DFT results

rev-vdW-DF2 predicts that CHNH on Ru(10-11) has a closest C(ads)–Ru(surf) contact of 2.09 Å, a closest N(ads)–Ru(surf) contact of 2.08 Å, a length of the C–H bond in the adsorbed state of 1.10 Å, a length of the C–N bond in the adsorbed state of 1.40 Å and a length of the N–H bond in the adsorbed state of 1.03 Å.